DFT results

When YCeP2 (space group R-3m, #166) is calculated with r2SCAN, the cerium 5d density of states at the Fermi energy per eV per cerium atom is 0.14, the cerium 4f density of states at the Fermi energy per eV per cerium atom is 2.74, the yttrium 4d density of states at the Fermi energy per eV per yttrium atom is 0.13 and the phosphorus 3p density of states at the Fermi energy per eV per phosphorus atom is 0.034.